With r2SCAN, we obtain for Zr6ZnBi2 intermetallic [P-62m, #189] a volume of 22.8 Å³ per atom.